First-principles data

Formula, Symmetry, System, Functional, Remark, Result
ilmenite-type ZnGeO3, R-3, (0001) surface, the study of adsorption in HSE06+D4 (starting from r2SCAN's structures), at this coverage, energy of adsorption of hydrogen from D4-corrected HSE06 1.332 eV
Hf6RuSb2(10-10) surface, "P-62m, hexagonal", -, the study of adsorption in HSE06+D4 (starting from r2SCAN's structures), -, energy of adsorption of hydrogen from D4-corrected HSE06 -1.55 eV
K2HfF6, C2/c, (021) surface, the study of adsorption in HSE06+D4 (starting from r2SCAN+rVV10's structures), -, energy of adsorption of hydrogen from D4-corrected HSE06 2.65 eV
Zr2SnC MAX phase(0001) surface, -, -, the study of adsorption in HSE06+D4 (starting from r2SCAN's structures), -, energy of adsorption of hydrogen from D4-corrected HSE06 -1.68 eV
NbRh3Al2, P4/mmm, (103) surface, the study of adsorption in HSE06+D4 (starting from r2SCAN's structures), -, energy of adsorption of hydrogen from D4-corrected HSE06 -1.25 eV; energy of adsorption of sulfur from D4-corrected HSE06 -3.48 eV; E_ads(H) − E_ads(S) (HSE06+D4) 2.22 eV
CuBiSbAs(100) surface, "P4/mmm, tetragonal", -, the study of adsorption in HSE06+D4 (starting from r2SCAN's structures), -, energy of adsorption of hydrogen from D4-corrected HSE06 -0.11 eV
Ho2NiSi3(111) surface, "Fmmm, orthorhombic", -, the study of adsorption in HSE06+D4 (starting from r2SCAN's structures), -, energy of adsorption of hydrogen from D4-corrected HSE06 -0.52 eV; E_ads of CH3 (HSE06+D4) 0.01 eV; E_ads(H) − E_ads(CH3) (HSE06+D4) -0.53 eV
La2Rh4Bi3(110) surface, "Cmce, orthorhombic", -, the study of adsorption in HSE06+D4 (starting from r2SCAN's structures), -, energy of adsorption of hydrogen from D4-corrected HSE06 -0.82 eV; E_ads of CO (HSE06+D4) -2.40 eV; E_ads(H) − E_ads(CO) (HSE06+D4) 1.58 eV
Ho2SnTe(001) surface, "I4_1/amd, tetragonal", -, the study of adsorption in HSE06+D4 (starting from r2SCAN's structures), -, energy of adsorption of hydrogen from D4-corrected HSE06 0.15 eV
As2Te2Se(0001) surface, "R-3m, rhombohedral", -, the study of adsorption in HSE06+D4 (starting from r2SCAN+rVV10's structures), -, energy of adsorption of hydrogen from D4-corrected HSE06 1.21 eV
Ta3SeI7(10-10) surface, "P6_3mc, hexagonal", -, the study of adsorption in HSE06+D4 (starting from r2SCAN+rVV10's structures), -, energy of adsorption of hydrogen from D4-corrected HSE06 0.58 eV
Ba6Ga2O8(O2), "I4/m, tetragonal", (101) facet, the study of adsorption in HSE06+D4 (starting from r2SCAN's structures), at this coverage, energy of adsorption of hydrogen from D4-corrected HSE06 0.211 eV